DFT results

## ordered BaHf0.5Zr0.5Au2Ga2 [Imm2]
optB88-vdW results
remark: doubtful: it includes the strain energy of another functional's geometry
formation energy referenced to the P-6m2 phases of BaHfAu2Ga2 and BaZrAu2Ga2: 0.127 meV/atom